Relaxed structures from a DFT study of a Si dangling bond (backed by three Si, a model of the Pb1 centre) near the interface of SiO2 on Si(001) (model 2)

They can include metastable forms and reference structures, such as a clean host or a free molecule. Learned potentials proposed many of the starting structures, and made any amorphous part.

A reaction's end (FH6O84Si167, net moment 1 μB), relaxed in HSE06:
258
Lattice="12.1738 0 0 0 12.1738 0 0.0833 -0.0539 29.9199" pbc="T T T"
H 1.531 10.101 0.244
Si 8.987 6.886 0.251
Si 7.03 10.735 0.548
Si 4.098 5.269 0.685
O 7.785 7.894 0.681
Si 0.934 0.412 0.85
O 8.497 5.507 0.941
Si 10.051 2.995 1.119
O 3.896 6.819 1.096
Si 11.063 7.651 1.142
H 3.527 1.221 1.173
Si 4.914 1.753 1.243
Si 0.011 4.081 1.24
O 2.055 11.401 1.179
Si 10.916 11.633 1.275
O 3.024 9.128 1.945
Si 7.308 8.832 1.956
Si 6.161 0.049 2.222
Si 1.137 2.331 2.321
Si 8.713 4.563 2.26
Si 4.738 3.76 2.377
Si 3.553 7.66 2.449
Si 11.02 9.615 2.423
Si 9.925 1.131 2.503
Si 12.041 6.037 2.496
Si 2.541 10.58 2.538
Si 5.597 8.003 3.539
Si 6.73 4.253 3.565
Si 9.057 9.167 3.602
Si 7.934 0.649 3.654
Si 2.964 3.005 3.691
Si 1.79 6.675 3.711
Si 4.385 11.514 3.654
Si 10.256 5.442 3.84
Si 0.624 10.204 3.837
Si 11.646 1.804 3.89
Si 6.134 6.118 4.913
Si 3.682 1.171 4.997
Si 7.304 2.46 5.011
Si 9.641 7.344 5.048
Si 4.944 9.712 5.042
Si 8.499 10.97 5.013
Si 2.389 4.837 5.057
Si 0.04 12.092 5.134
Si 10.962 3.641 5.174
Si 1.219 8.42 5.182
Si 4.29 5.473 6.315
Si 1.891 0.552 6.419
Si 5.489 1.823 6.373
Si 9.108 3.018 6.441
Si 7.863 6.697 6.412
Si 11.497 7.876 6.441
Si 3.101 9.088 6.413
Si 6.716 10.351 6.415
Si 10.33 11.526 6.408
Si 0.613 4.263 6.488
Si 6.1 0.001 7.747
Si 4.883 3.657 7.725
Si 3.68 7.264 7.75
Si 9.737 1.178 7.768
Si 1.249 2.39 7.769
Si 8.503 4.865 7.769
Si 12.143 6.08 7.822
Si 7.282 8.521 7.775
Si 10.938 9.719 7.785
Si 2.482 10.914 7.779
Si 7.922 0.573 9.117
Si 11.586 1.768 9.116
Si 3.067 3.029 9.114
Si 6.69 4.245 9.128
Si 1.833 6.707 9.121
Si 5.465 7.91 9.133
Si 9.11 9.111 9.129
Si 0.621 10.325 9.115
Si 4.293 11.563 9.122
Si 10.32 5.452 9.156
Si 3.67 1.196 10.489
Si 7.29 2.382 10.463
Si 10.946 3.589 10.459
Si 2.443 4.867 10.453
Si 6.102 6.094 10.475
Si 9.729 7.309 10.49
Si 1.227 8.528 10.504
Si 4.871 9.749 10.489
Si 8.528 10.937 10.492
Si 12.197 12.126 10.507
Si 9.12 2.95 11.806
Si 0.602 4.243 11.779
Si 4.275 5.476 11.809
Si 7.912 6.724 11.849
Si 11.546 7.933 11.849
Si 6.696 10.363 11.837
Si 1.861 0.558 11.868
Si 5.487 1.784 11.861
Si 3.045 9.181 11.861
Si 10.366 11.495 11.866
Si 1.249 2.435 13.126
Si 8.503 4.814 13.079
Si 12.124 6.062 13.118
Si 3.69 7.33 13.13
Si 9.713 1.127 13.201
Si 4.907 3.651 13.163
Si 7.353 8.597 13.209
Si 10.984 9.716 13.316
Si 2.432 10.938 13.341
Si 6.034 12.12 13.257
Si 11.599 1.788 14.435
Si 10.274 5.414 14.448
Si 1.802 6.734 14.361
Si 3.084 3.032 14.479
Si 6.746 4.257 14.512
Si 5.519 7.956 14.497
Si 7.874 0.508 14.585
Si 9.135 9.162 14.69
Si 4.267 11.494 14.741
Si 0.603 10.342 14.757
Si 2.547 4.977 15.665
Si 7.402 2.432 15.836
Si 10.971 3.589 15.763
Si 6.36 6.198 15.789
Si 9.403 7.105 15.842
Si 3.665 1.281 15.943
Si 12.154 0.143 16
Si 1.16 8.34 15.955
Si 4.861 9.562 16.104
Si 8.489 10.979 16.144
O 7.873 6.648 16.406
Si 0.614 4.479 16.922
Si 4.23 6.03 16.993
Si 11.484 7.279 17.102
Si 10.105 0.27 17.225
Si 5.562 1.985 17.176
Si 9.35 2.593 17.171
Si 1.793 0.922 17.327
Si 3.211 8.21 17.268
Si 6.746 9.963 17.532
O 12.118 5.844 17.56
O 5.319 3.339 18.041
O 6.007 0.849 18.239
H 2.163 11.971 18.221
Si 1.467 3.013 18.491
O 11.328 8.06 18.506
O 9.124 3.352 18.633
Si 4.278 4.407 18.666
O 2.994 8.491 18.876
O 2.902 3.613 18.998
Si 6.018 11.613 19.009
O 9.939 10.16 19.144
Si 7.283 8.406 19.345
O 8.834 7.862 19.414
Si 10.499 11.656 19.383
O 6.258 7.139 19.492
Si 10.252 8.639 19.534
O 4.534 11.372 19.619
O 0.5 2.958 19.788
O 12.065 11.705 19.843
O 4.885 4.943 20.063
Si 8.913 3.205 20.236
O 7.064 11.706 20.245
O 7.907 1.979 20.519
Si 2.939 8.312 20.486
O 9.647 0.059 20.632
Si 5.387 6.364 20.637
H 7.066 9.227 20.557
O 2.329 0.02 20.791
O 10.333 2.891 20.929
O 1.446 7.896 20.94
Si 8.126 0.461 21.019
O 8.259 4.494 20.974
O 4.076 7.259 20.985
O 10.982 8.651 20.961
Si 3.652 11.263 20.962
Si 11.913 2.77 21.189
O 3.24 9.727 21.184
Si 0.754 12.114 21.163
Si 12.201 7.906 21.72
O 0.188 1.328 21.756
O 11.715 6.375 21.82
O 6.321 5.991 21.915
O 4.537 11.703 22.228
O 0.126 3.861 22.295
Si 7.351 4.788 22.298
O 0.633 10.991 22.287
H 7.95 0.319 22.465
O 6.592 3.423 22.749
Si 12.007 5.289 22.963
O 0.118 8.641 23.168
O 8.253 5.223 23.577
Si 12.222 10.214 23.557
O 4.985 1.565 23.727
O 1.137 5.794 23.746
Si 4.6 0.007 23.762
O 10.715 10.751 23.805
O 10.809 5.294 24.027
Si 6.108 2.65 24.087
O 3.15 11.942 24.434
Si 9.419 4.788 24.621
O 5.709 11.384 24.607
O 9.543 3.177 24.741
O 7.322 1.878 24.846
O 8.204 10.649 24.77
O 6.349 8.871 24.943
O 0.981 10.497 24.853
O 3.22 5.264 25.035
O 5.616 6.346 24.955
Si 9.723 11.098 25.033
O 5.442 3.742 25.06
O 9.652 0.541 25.231
Si 1.633 5.407 25.217
Si 6.727 10.389 25.341
Si 8.828 1.919 25.452
Si 4.73 5.106 25.495
Si 2.386 10.997 25.489
O 0.992 3.961 25.61
Si 6.063 7.597 25.872
O 3.325 9.74 25.878
O 9.187 5.449 26.084
O 10.287 10.179 26.232
O 1.218 6.579 26.253
O 2.902 2.45 26.641
O 7.381 7.235 26.729
Si 1.377 2.94 26.81
O 0.444 1.597 26.884
O 4.871 7.918 26.907
O 2.121 11.767 26.88
O 8.774 2.224 27.035
O 6.651 10.543 26.971
O 4.72 5.152 27.111
H 3.628 2.692 27.221
Si 8.261 6.006 27.287
Si 3.739 8.995 27.261
O 12.006 8.522 27.487
Si 1.068 7.451 27.613
Si 11.121 9.892 27.577
Si 0.889 0.244 27.685
O 7.278 4.797 27.756
O 11.959 11.258 27.82
O 2.447 8.262 27.868
O 5.394 2.913 28.102
O 1.134 3.786 28.149
Si 5.747 4.502 28.155
O 5.488 0.281 28.288
O 4.416 10.036 28.32
Si 5.826 10.858 28.357
O 9.263 0.16 28.531
Si 8.859 1.725 28.552
O 9.106 6.55 28.56
O 0.885 6.356 28.816
O 10 9.801 28.767
Si 5.841 1.667 29.052
O 1.287 0.7 29.195
O 7.431 1.827 29.293
Si 1.281 4.848 29.334
O 9.85 2.647 29.431
O 5.459 5.127 29.606
Si 9.393 11.094 29.598
O 2.843 4.774 29.81
F 0.962 9.469 29.809

A reaction's end (FH6O84Si167, net moment 1 μB), relaxed in HSE06:
258
Lattice="12.1738 0 0 0 12.1738 0 0.0833 -0.0539 29.9199" pbc="T T T"
F 0.094 8.359 0.14
Si 9.08 6.94 0.223
H 11.976 10.914 0.268
Si 6.976 10.715 0.548
Si 4.122 5.281 0.689
O 7.869 7.9 0.733
Si 0.989 0.477 0.872
O 8.67 5.55 0.937
Si 10.084 2.987 1.087
O 3.938 6.832 1.099
H 3.536 1.251 1.19
Si 0.027 4.096 1.219
Si 11.175 7.763 1.169
O 2.08 11.489 1.214
Si 10.918 11.492 1.234
Si 4.928 1.764 1.257
O 3.008 9.123 1.92
Si 7.305 8.83 1.975
Si 6.161 0.045 2.232
Si 8.768 4.572 2.248
Si 1.179 2.39 2.326
Si 4.767 3.777 2.381
Si 3.56 7.673 2.442
Si 9.98 1.122 2.455
Si 12.075 6.049 2.484
Si 2.53 10.58 2.493
Si 10.961 9.617 2.578
Si 6.766 4.276 3.545
Si 5.595 8.006 3.548
Si 7.967 0.653 3.628
Si 4.374 11.503 3.648
Si 3.002 3.033 3.709
Si 1.814 6.68 3.717
Si 8.992 9.172 3.684
Si 10.285 5.455 3.836
Si 11.682 1.804 3.867
Si 0.647 10.225 3.857
Si 6.147 6.122 4.915
Si 3.698 1.175 4.994
Si 7.33 2.47 4.987
Si 4.955 9.723 5.048
Si 8.497 11.006 5.046
Si 2.415 4.853 5.073
Si 9.638 7.335 5.074
Si 0.066 12.11 5.146
Si 10.988 3.643 5.156
Si 1.236 8.428 5.185
Si 4.311 5.484 6.328
Si 1.912 0.569 6.429
Si 5.509 1.832 6.359
Si 9.127 3.029 6.427
Si 7.862 6.692 6.432
Si 11.511 7.885 6.442
Si 3.116 9.093 6.42
Si 6.716 10.369 6.433
Si 10.351 11.541 6.415
Si 0.631 4.267 6.487
Si 4.898 3.658 7.725
Si 6.105 0.02 7.756
Si 9.751 1.194 7.768
Si 1.264 2.401 7.778
Si 8.512 4.861 7.776
Si 12.151 6.084 7.82
Si 3.696 7.273 7.759
Si 7.292 8.531 7.78
Si 10.949 9.727 7.787
Si 2.494 10.922 7.781
Si 7.935 0.585 9.117
Si 11.597 1.778 9.12
Si 3.081 3.038 9.119
Si 6.7 4.243 9.135
Si 1.843 6.712 9.121
Si 5.478 7.919 9.142
Si 9.121 9.118 9.131
Si 0.632 10.332 9.116
Si 4.3 11.574 9.128
Si 10.33 5.457 9.159
Si 3.675 1.204 10.495
Si 7.298 2.385 10.471
Si 10.954 3.596 10.464
Si 2.453 4.873 10.456
Si 6.112 6.098 10.477
Si 9.736 7.314 10.491
Si 1.234 8.533 10.504
Si 4.88 9.759 10.493
Si 8.538 10.945 10.491
Si 0.03 12.132 10.509
Si 9.128 2.956 11.811
Si 0.611 4.248 11.782
Si 4.284 5.482 11.812
Si 11.554 7.938 11.85
Si 6.705 10.37 11.838
Si 1.866 0.564 11.871
Si 5.493 1.788 11.866
Si 7.92 6.728 11.851
Si 3.052 9.186 11.861
Si 10.374 11.501 11.867
Si 1.254 2.439 13.129
Si 8.509 4.819 13.083
Si 12.13 6.067 13.12
Si 3.697 7.335 13.131
Si 9.718 1.131 13.204
Si 4.912 3.656 13.166
Si 7.358 8.602 13.21
Si 10.988 9.72 13.317
Si 2.436 10.942 13.342
Si 6.038 12.123 13.26
Si 11.604 1.791 14.437
Si 10.279 5.419 14.45
Si 1.808 6.738 14.362
Si 3.088 3.036 14.481
Si 6.75 4.26 14.515
Si 5.524 7.961 14.498
Si 7.877 0.511 14.587
Si 9.14 9.166 14.691
Si 4.271 11.496 14.742
Si 0.607 10.345 14.757
Si 2.55 4.981 15.666
Si 7.402 2.433 15.837
Si 10.974 3.593 15.763
Si 6.364 6.201 15.79
Si 9.407 7.108 15.844
Si 3.666 1.283 15.942
Si 12.156 0.144 16.002
Si 1.163 8.343 15.956
Si 4.862 9.564 16.107
Si 8.489 10.98 16.145
O 7.876 6.651 16.407
Si 0.616 4.483 16.923
Si 4.232 6.032 16.995
Si 11.487 7.282 17.102
Si 10.105 0.271 17.224
Si 5.561 1.984 17.178
Si 9.351 2.596 17.166
Si 1.794 0.923 17.327
Si 3.212 8.211 17.271
Si 6.746 9.963 17.535
O 12.121 5.848 17.562
O 5.317 3.339 18.041
O 5.997 0.847 18.241
H 2.166 11.975 18.223
Si 1.466 3.013 18.491
O 11.329 8.066 18.505
O 9.12 3.36 18.624
Si 4.276 4.407 18.666
O 2.988 8.488 18.879
O 2.899 3.615 19
Si 6.01 11.611 19.012
O 9.928 10.158 19.147
Si 7.284 8.403 19.345
O 8.834 7.855 19.411
Si 10.492 11.653 19.381
O 6.255 7.139 19.495
Si 10.249 8.637 19.533
O 4.528 11.367 19.625
O 0.493 2.953 19.783
O 12.058 11.697 19.84
O 4.884 4.941 20.063
Si 8.904 3.204 20.225
O 7.056 11.703 20.249
O 7.897 1.977 20.497
Si 2.933 8.307 20.489
O 9.639 0.059 20.63
Si 5.383 6.362 20.638
H 7.072 9.224 20.557
O 2.32 0.012 20.794
O 10.322 2.881 20.918
O 1.44 7.887 20.944
Si 8.118 0.464 21.014
O 8.25 4.49 20.967
O 4.071 7.255 20.986
O 10.979 8.647 20.961
Si 3.644 11.257 20.968
Si 11.901 2.761 21.18
O 3.232 9.721 21.188
Si 0.744 12.107 21.162
Si 12.195 7.901 21.722
O 0.176 1.321 21.75
O 11.703 6.37 21.823
O 6.315 5.986 21.916
O 4.524 11.697 22.237
O 0.106 3.85 22.29
Si 7.343 4.78 22.292
O 0.616 10.985 22.287
H 7.94 0.339 22.461
O 6.584 3.412 22.739
Si 11.997 5.278 22.96
O 0.11 8.637 23.17
O 8.248 5.214 23.568
Si 12.197 10.21 23.554
O 4.966 1.562 23.731
O 1.143 5.762 23.727
Si 4.575 0.004 23.771
O 10.681 10.734 23.783
O 10.805 5.287 24.032
Si 6.099 2.641 24.079
O 3.123 11.927 24.436
Si 9.408 4.795 24.623
O 5.675 11.386 24.631
O 7.313 1.866 24.833
O 9.526 3.186 24.769
O 8.165 10.652 24.764
O 0.938 10.513 24.858
O 3.217 5.232 25.042
O 5.595 6.351 24.966
O 6.306 8.873 24.976
Si 9.69 11.093 25.01
O 5.454 3.741 25.056
O 9.639 0.536 25.205
Si 1.633 5.41 25.209
Si 8.814 1.91 25.449
Si 6.696 10.39 25.358
Si 4.728 5.094 25.5
Si 2.353 10.988 25.493
O 0.959 3.993 25.656
Si 6.013 7.597 25.901
O 3.262 9.71 25.885
O 9.166 5.489 26.07
O 1.249 6.639 26.187
O 10.246 10.175 26.211
O 2.91 2.434 26.498
Si 1.392 2.904 26.779
O 7.329 7.243 26.768
O 0.44 1.572 26.856
O 4.802 7.903 26.924
O 2.114 11.76 26.89
O 8.753 2.179 27.037
O 6.631 10.547 26.988
H 3.624 2.583 27.122
O 4.738 5.141 27.115
Si 8.253 6.03 27.29
Si 3.677 8.992 27.283
O 11.967 8.501 27.436
Si 11.081 9.869 27.548
Si 1.037 7.436 27.584
Si 0.865 0.224 27.681
O 7.303 4.801 27.776
O 11.952 11.217 27.793
O 2.376 8.292 27.929
O 5.42 2.905 28.103
O 1.251 3.657 28.184
Si 5.767 4.495 28.159
O 5.469 0.283 28.305
O 4.374 10.045 28.312
Si 5.786 10.855 28.365
O 9.131 6.596 28.535
O 9.267 0.134 28.559
Si 8.861 1.697 28.558
O 0.856 6.243 28.689
O 9.958 9.766 28.738
Si 5.849 1.664 29.066
O 1.226 0.703 29.193
O 7.441 1.805 29.312
Si 1.312 4.798 29.301
O 9.861 2.641 29.405
O 5.481 5.124 29.61
Si 9.326 11.035 29.601
O 2.86 4.809 29.817

A reaction's end (FH5O84Si167), relaxed in HSE06:
257
Lattice="12.1738 0 0 0 12.1738 0 0.0833 -0.0539 29.9199" pbc="T T T"
F 0.113 8.404 0.132
Si 9.091 6.966 0.21
Si 7.024 10.739 0.548
Si 4.101 5.258 0.68
O 7.878 7.933 0.703
Si 0.929 0.392 0.838
O 8.668 5.59 0.943
Si 10.049 3.002 1.109
O 3.906 6.807 1.092
H 3.526 1.229 1.169
Si 4.914 1.755 1.244
Si 0.011 4.086 1.23
Si 11.19 7.795 1.152
O 2.05 11.428 1.176
Si 10.907 11.627 1.288
O 2.997 9.102 1.92
Si 7.317 8.845 1.961
Si 6.152 0.046 2.227
Si 8.747 4.601 2.244
Si 1.13 2.33 2.303
Si 4.739 3.761 2.376
Si 3.553 7.655 2.438
Si 9.922 1.143 2.498
Si 12.069 6.061 2.473
Si 10.976 9.669 2.539
Si 2.517 10.563 2.478
Si 6.741 4.281 3.537
Si 5.595 8.007 3.53
Si 7.93 0.661 3.648
Si 4.359 11.497 3.63
Si 2.958 3.004 3.683
Si 1.805 6.674 3.718
Si 9.008 9.189 3.659
Si 10.278 5.469 3.831
Si 11.648 1.814 3.882
Si 0.644 10.228 3.859
Si 6.135 6.127 4.907
Si 3.682 1.167 4.981
Si 7.311 2.485 4.992
Si 4.944 9.719 5.033
Si 8.488 11.004 5.041
Si 2.397 4.834 5.058
Si 9.636 7.35 5.063
Si 0.053 12.115 5.145
Si 10.98 3.661 5.162
Si 1.227 8.426 5.183
Si 4.296 5.478 6.313
Si 1.901 0.569 6.425
Si 5.491 1.835 6.353
Si 9.116 3.038 6.425
Si 7.856 6.699 6.418
Si 11.503 7.888 6.441
Si 3.108 9.093 6.413
Si 6.704 10.365 6.423
Si 10.339 11.542 6.414
Si 0.623 4.272 6.491
Si 6.096 0.019 7.745
Si 4.886 3.66 7.72
Si 3.684 7.269 7.749
Si 9.742 1.198 7.763
Si 1.256 2.401 7.775
Si 8.504 4.87 7.77
Si 12.145 6.089 7.822
Si 7.281 8.531 7.774
Si 10.94 9.729 7.786
Si 2.486 10.921 7.777
Si 7.925 0.587 9.11
Si 11.589 1.779 9.116
Si 3.072 3.039 9.117
Si 6.691 4.247 9.127
Si 1.836 6.715 9.121
Si 5.467 7.916 9.134
Si 9.111 9.119 9.126
Si 0.624 10.333 9.114
Si 4.293 11.575 9.121
Si 10.322 5.46 9.156
Si 3.67 1.205 10.491
Si 7.291 2.388 10.464
Si 10.947 3.597 10.46
Si 2.446 4.875 10.454
Si 6.104 6.098 10.473
Si 9.729 7.316 10.488
Si 1.228 8.535 10.503
Si 4.872 9.758 10.486
Si 8.53 10.947 10.486
Si 12.198 12.134 10.506
Si 9.121 2.956 11.806
Si 0.604 4.25 11.779
Si 4.277 5.483 11.81
Si 7.914 6.729 11.847
Si 11.548 7.939 11.847
Si 6.698 10.37 11.833
Si 1.861 0.565 11.868
Si 5.488 1.789 11.862
Si 3.047 9.187 11.859
Si 10.367 11.501 11.862
Si 1.249 2.441 13.126
Si 8.504 4.819 13.079
Si 12.125 6.068 13.118
Si 3.692 7.337 13.129
Si 9.713 1.131 13.2
Si 4.908 3.657 13.163
Si 7.353 8.603 13.206
Si 10.984 9.722 13.314
Si 2.432 10.944 13.339
Si 6.034 12.123 13.255
Si 11.6 1.791 14.434
Si 10.274 5.418 14.447
Si 1.804 6.739 14.36
Si 3.084 3.037 14.479
Si 6.746 4.26 14.513
Si 5.521 7.961 14.495
Si 7.874 0.51 14.584
Si 9.136 9.166 14.688
Si 4.268 11.497 14.739
Si 0.603 10.345 14.755
Si 2.546 4.981 15.664
Si 7.401 2.433 15.835
Si 10.972 3.592 15.761
Si 6.361 6.202 15.787
Si 9.404 7.109 15.841
Si 3.664 1.284 15.94
Si 12.154 0.145 15.999
Si 1.161 8.344 15.955
Si 4.861 9.565 16.103
Si 8.488 10.98 16.143
O 7.873 6.652 16.405
Si 0.614 4.482 16.921
Si 4.23 6.033 16.992
Si 11.484 7.282 17.1
Si 10.105 0.27 17.225
Si 5.561 1.985 17.175
Si 9.35 2.594 17.165
Si 1.792 0.924 17.325
Si 3.211 8.213 17.268
Si 6.745 9.963 17.532
O 12.117 5.848 17.559
O 5.318 3.34 18.038
O 5.999 0.848 18.238
H 2.163 11.975 18.222
Si 1.465 3.014 18.489
O 11.328 8.064 18.505
O 9.123 3.358 18.624
Si 4.277 4.407 18.663
O 2.996 8.493 18.877
O 2.9 3.615 18.996
Si 6.013 11.612 19.009
O 9.932 10.157 19.15
Si 7.283 8.403 19.343
O 8.833 7.857 19.413
Si 10.497 11.652 19.383
O 6.257 7.137 19.493
Si 10.25 8.636 19.535
O 4.531 11.369 19.623
O 0.498 2.954 19.786
O 12.063 11.695 19.843
O 4.884 4.941 20.061
Si 8.908 3.203 20.226
O 7.062 11.702 20.243
O 7.902 1.976 20.5
Si 2.939 8.31 20.486
O 9.645 0.059 20.632
Si 5.386 6.36 20.636
H 7.068 9.224 20.555
O 2.326 0.011 20.798
O 10.327 2.882 20.918
O 1.445 7.893 20.937
Si 8.122 0.462 21.012
O 8.254 4.489 20.967
O 4.074 7.255 20.984
O 10.981 8.642 20.963
Si 3.651 11.258 20.968
Si 11.906 2.761 21.183
O 3.241 9.722 21.189
Si 0.749 12.105 21.165
Si 12.202 7.899 21.72
O 0.181 1.32 21.751
O 11.719 6.367 21.82
O 6.317 5.983 21.914
O 4.538 11.699 22.233
O 0.112 3.848 22.295
Si 7.346 4.778 22.291
O 0.623 10.986 22.293
H 7.943 0.331 22.459
O 6.587 3.409 22.736
Si 12.004 5.277 22.962
O 0.12 8.632 23.169
O 8.248 5.21 23.57
Si 12.214 10.204 23.56
O 4.974 1.56 23.735
O 1.145 5.762 23.738
Si 4.595 -0.002 23.769
O 10.7 10.727 23.805
O 10.806 5.292 24.026
Si 6.11 2.638 24.079
O 3.148 11.911 24.439
Si 9.413 4.791 24.62
O 5.708 11.386 24.619
O 7.326 1.862 24.828
O 9.539 3.182 24.76
O 8.193 10.629 24.784
O 0.964 10.496 24.86
O 3.225 5.201 25.036
O 5.591 6.349 24.961
O 6.309 8.87 24.974
Si 9.711 11.091 25.031
O 5.475 3.738 25.061
O 9.648 0.535 25.214
Si 1.642 5.39 25.213
Si 8.825 1.911 25.449
Si 6.714 10.383 25.359
Si 4.736 5.086 25.499
Si 2.377 10.975 25.497
O 0.963 3.97 25.646
Si 6.021 7.592 25.897
O 3.288 9.703 25.9
O 9.174 5.475 26.071
O 1.275 6.61 26.208
O 10.28 10.198 26.244
O 2.902 2.427 26.544
Si 1.376 2.892 26.786
O 7.343 7.237 26.752
O 0.439 1.548 26.851
O 4.819 7.891 26.932
O 2.131 11.752 26.887
O 8.759 2.196 27.035
O 6.645 10.544 26.987
O 4.746 5.136 27.114
H 3.616 2.607 27.161
Si 8.263 6.028 27.288
Si 3.699 8.981 27.298
O 11.984 8.485 27.434
Si 1.055 7.423 27.595
Si 11.116 9.861 27.572
Si 0.889 0.214 27.688
O 7.31 4.808 27.789
O 2.394 8.281 27.938
O 12.001 11.188 27.861
O 5.437 2.902 28.098
O 1.187 3.659 28.178
Si 5.773 4.493 28.161
O 5.465 0.275 28.297
O 4.404 10.026 28.331
Si 5.809 10.852 28.368
O 9.304 0.144 28.531
O 9.146 6.604 28.526
Si 8.869 1.7 28.552
O 0.856 6.247 28.714
O 10.004 9.772 28.775
Si 5.85 1.654 29.058
O 1.257 0.712 29.187
O 7.444 1.771 29.304
Si 1.292 4.785 29.307
O 9.846 2.647 29.423
O 5.472 5.113 29.612
Si 9.397 11.075 29.602
O 2.85 4.772 29.795
